Calculated properties

With DD-RSH-CAM, we obtain for an antimony-for-selenium substitution in ordered GeSe0.25S0.75 in P-1, triclinic (ordered alloy) (remark: this charge state isn't settled) a distance from the Sb atom to its nearest neighbour, Ge (charge +3) of 2.71 Å, a displacement of the Sb atom from the lattice site (charge +3) of 1.77 Å, a distance from the Sb atom to its nearest neighbour, S (charge +2) of 2.55 Å and a displacement of the Sb atom from the lattice site (charge +2) of 0.80 Å.